Calculated properties

r2SCAN ΔSCF on r2SCAN+rVV10 geometries predicts that a Cl atom (bonded to Zr) of intact adsorbed ZrCl4 on bare monoclinic HfO2(001) (coverage 0.95 per nm²) (remark: not checked against measurements; the surface is metastable, as it has a lower form; partly dissociated, with a bond stretched by over 18%; a bond of the surface opens) has a Cl 2p3/2 binding energy shift relative to Cl bonded to Zr in gas-phase ZrCl4 of -2.30 eV, a ΔBE_initial(Cl 2p3/2) vs. Cl bonded to Zr in ZrCl4(g) of -1.24 eV and a Cl 2p3/2 BE shift due to final-state effects, referenced to Cl bound to Zr in ZrCl4 vapor of -1.06 eV.
PBEsol ΔSCF on r2SCAN+rVV10 geometries predicts that a Cl atom (bonded to 3 Mo of the surface) of reacted WCl5 (split into Cl4W (on Mo and O) and Cl (on Mo)) on Mo(110)-(2×1)-O (θ = 1/2, 3-fold hollow sites) (coverage 0.89 per nm²) (remark: not checked against measurements; other products may be lower) has a BE(Cl 2p3/2) + Φ(adsorbate-free surface) − BE(Cl 2p3/2, Cl bonded to H in HCl gas) of -3.23 eV.